Calculated properties

Crystal, Space group, Case, Theory, Remark, Result
ScPd7Ge2, "I4/mmm, #139", -, r2SCAN+SOC, doubtful: it includes the strain energy of another functional's geometry, formation energy per atom -0.7 eV per atom
V7Ge, "I4/mmm, #139", "neutral germanium on the vanadium site (Ge_V) (site 2 of 3), 32-atom cell", HSE06, -, N(E) within ~0.4 eV of EF 0.655 states/eV per atom
VFe8Pd3, "Pmmm, #47", -, PBEsol+DMFT, -, largest long-lived d-shell local moment in the paramagnetic state 2.161 Bohr magnetons; instantaneous d-shell moment (maximum over sites) 2.564 Bohr magnetons
BaPdGe3, I4mm, "(100) surface, 6.8 Å film", PBEsol, -, work function Φ 3.7 eV
Ru5Rh, "R32, #155", "neutral carbon interstitial (C_i), 24-atom cell, Ru-rich", r2SCAN, -, E_f 2.0 eV
tristrontium tungstate, "P2_1/c, #14", "magnesium at the strontium position (MgSr) (8-fold site), 16.7% Mg", DD-RSH-CAM, -, calculated largest energy gap near the Fermi level 6.087 eV; calculated E_gap (HOMO-LUMO) 6.087 eV
TaSeTe, "P3m1, #156", "2D sheet, 2 layers", HISS, doubtful, work function Φ 4.9 eV
BaMgPdAl, R3m, "(11-20) surface, 6.7 Å film", HSE06, -, work function Φ 2.9 eV